Computed values

(110) Li<sub>2</sub>FeAlO<sub>4</sub> surface [C222<sub>1</sub>, #20] / r2SCAN+U / VBM depth below vacuum 5.53 eV
HfZr2O6 [P21/c], (31-1) surface / r2SCAN / VBM depth below vacuum 6.74 eV
(112) LiMg<sub>4</sub>Zn<sub>2</sub>AlTe<sub>8</sub> surface [I-4m2, #119] / r2SCAN / VBM depth below vacuum 5.54 eV
(110) HfSn<sub>2</sub>O<sub>4</sub> surface [P4<sub>2</sub>/mbc, #135] / r2SCAN+rVV10 / VBM depth below vacuum 4.71 eV
Ac2O3 [Pnma], (101) surface / r2SCAN+rVV10 / VBM depth below vacuum 4.82 eV
(001) Tl<sub>3</sub>LuIn<sub>2</sub>Se<sub>6</sub> surface [C2/m, #12] / r2SCAN+rVV10 / VBM depth below vacuum 4.26 eV
(110) ZnSn<sub>2</sub>O<sub>5</sub> surface [Cmcm, #63] / r2SCAN / VBM depth below vacuum 6.48 eV
MnInReO7 [P-3], (0001) surface / r2SCAN+U+rVV10 / VBM depth below vacuum 8.03 eV
(110) Rb<sub>2</sub>CdO<sub>2</sub> surface [I4/mmm, #139] / r2SCAN / VBM depth below vacuum 4.01 eV
CaB<sub>2</sub>O<sub>4</sub>(I), (001) slab / r2SCAN+rVV10 / VBM depth below vacuum 6.47 eV
(001) AgIr(SO<sub>4</sub>)<sub>2</sub> surface [C2/m, #12] / r2SCAN / VBM depth below vacuum 4.75 eV
BaSr2Mg2Cu2P4 [P-3], (11-21) surface / r2SCAN / VBM depth below vacuum 3.29 eV